{"formula": "α-SrCN2", "sg": "Pnma", "xc": "r2SCAN+rVV10, without spin-orbit coupling, averaged at 300 K, over all directions", "average hole effective mass [mₑ]": 1.50}
{"formula": "MgIn2O4", "sg": "Imma", "xc": "r2SCAN+rVV10", "density [g/cc]": 6.07, "E_hull (compound itself excluded from the hull) [meV atom⁻¹]": 38, "cohesive energy [eV atom⁻¹]": 4.82}
{"formula": "Sr3Ga3TaSi2O14", "sg": "P321", "xc": "DD-r2SCANH with spin-orbit coupling", "theoretical band gap [eV]": 7.49}
{"formula": "HgI2O2Pb2", "sg": "#12", "xc": "r2SCAN+rVV10", "theoretical band gap [eV]": 2.07}
{"formula": "La36Mo5O72S", "sg": "#2", "xc": "HSE06", "theoretical band gap [eV]": 3.29}
{"formula": "CrDy4Ga12", "sg": "#229", "xc": "r2SCAN", "remark": "4f moments left out; the magnetic order is undecided", "magnetic moment [μB per atom]": 0.18}
{"formula": "orthorhombic AlHoO3", "xc": "derived from HSE06, and from the study of self-trapping (r2SCAN, with the carrier's self-interaction removed), with any spin-orbit correction", "remark": "4f levels left out", "theoretical band gap (including any spin-orbit correction) minus the self-trapped hole level depth [eV]": 6.12}
{"formula": "Ca5Pt2", "sg": "#15", "case": "(100) surface", "xc": "RPBE", "RPBE adsorption energy of H [eV]": -0.46, "RPBE adsorption energy of CH3 [eV]": 0.34, "E_ads(H) − E_ads(CH3) (RPBE) [eV]": -0.80}